First-principles data

compound	symmetry	case	method	computed bandgap energy [eV]
LaNiBi intermetallic	F4̄3m	+2.4% shear deformation between [001] and [110]	DFT-HSE06	0.51